CuNiAlF$_{6}$ (#163) by r2SCAN+U => elastic constant (C11) 138 GPa, elastic constant (C12) 89.9 GPa, elastic constant (C13) 47.1 GPa, elastic constant (C33) 67.5 GPa, elastic constant (C44) 3.6 GPa, elastic constant (C15) -0.3 GPa
Ba$_{2}$In$_{2}$Sn$_{2}$As (#12) by r²SCAN => elastic constant (C11) 70.8 GPa, elastic constant (C12) 8.2 GPa, elastic constant (C13) 19.2 GPa, elastic constant (C22) 60.3 GPa, elastic constant (C23) 16.4 GPa, elastic constant (C33) 48.7 GPa
La$_{3}$Ni$_{2}$In$_{3}$ (#12) by r²SCAN => elastic constant (C11) 93.1 GPa, elastic constant (C12) 57.3 GPa, elastic constant (C13) 19.7 GPa, elastic constant (C22) 102 GPa, elastic constant (C23) 48.4 GPa, elastic constant (C33) 109 GPa
CaCuF$_{5}$ (#15) by r²SCAN => elastic constant (C46) -12.7 GPa
Ca2RuSn2 (C2/m) by r²SCAN => elastic constant (C44) 30.2 GPa, elastic constant (C55) 26.6 GPa, elastic constant (C66) 31.8 GPa, elastic constant (C15) 0.8 GPa, elastic constant (C25) 5.0 GPa, elastic constant (C35) -0.4 GPa
Ti$_{4}$Ir$_{2}$Zn$_{3}$ (#12) by r²SCAN (remark: elastically unstable) => elastic constant (C44) 3.4 GPa, elastic constant (C55) 16.6 GPa, elastic constant (C66) 50.5 GPa, elastic constant (C15) -1.7 GPa, elastic constant (C25) 16.1 GPa, elastic constant (C35) -2.1 GPa
C$_{24}$H$_{20}$N$_{2}$O$_{6}$ (#2) by r2SCAN+rVV10 => elastic constant (C11) 27.8 GPa, elastic constant (C12) 7.8 GPa, elastic constant (C13) 13.0 GPa, elastic constant (C22) 18.2 GPa, elastic constant (C23) 10.8 GPa, elastic constant (C33) 18.6 GPa
La$_{2}$PtSn$_{2}$ (#12) by r²SCAN => elastic constant (C11) 120 GPa, elastic constant (C12) 52.3 GPa, elastic constant (C13) 39.4 GPa, elastic constant (C22) 123 GPa, elastic constant (C23) 59.9 GPa, elastic constant (C33) 124 GPa
C$_{7}$H$_{13}$O$_{8}$N (#1) by r2SCAN+rVV10 => elastic constant (C45) -5.8 GPa, elastic constant (C46) -4.8 GPa, elastic constant (C56) 4.7 GPa
HfZr$_{2}$Ru$_{3}$ (#164) by r²SCAN => elastic constant (C11) 318 GPa, elastic constant (C12) 127 GPa, elastic constant (C13) 148 GPa, elastic constant (C33) 297 GPa, elastic constant (C44) 114 GPa, elastic constant (C14) -28.5 GPa
In$_{2}$Se$_{3}$ (#148) by r2SCAN+rVV10 => elastic constant (C15) 1.5 GPa
SrLaTa$_{2}$O$_{3}$N$_{3}$ (#1) by r²SCAN => elastic constant (C44) 123 GPa, elastic constant (C55) 120 GPa, elastic constant (C66) 115 GPa, elastic constant (C14) -2.4 GPa, elastic constant (C15) -3.4 GPa, elastic constant (C16) -18.8 GPa
(H$_{3}$O)$_{2}$SiF$_{6}$·2H$_{2}$O (#14) by r2SCAN+rVV10 => elastic constant (C11) 52.3 GPa, elastic constant (C12) 12.5 GPa, elastic constant (C13) 8.4 GPa, elastic constant (C22) 42.1 GPa, elastic constant (C23) 11.4 GPa, elastic constant (C33) 23.4 GPa
SnS (#63) by r2SCAN+rVV10 (remark: elastically unstable) => elastic constant (C44) -2.9 GPa, elastic constant (C55) 17.2 GPa, elastic constant (C66) -4.2 GPa
Sc6Ag2CO (Fm-3m) by r²SCAN => elastic constant (C11) 173 GPa, elastic constant (C12) 69.7 GPa, elastic constant (C44) 58.4 GPa
Ti$_{3}$NbN$_{4}$ (#221) by r²SCAN => elastic constant (C11) 646 GPa, elastic constant (C12) 134 GPa, elastic constant (C44) 156 GPa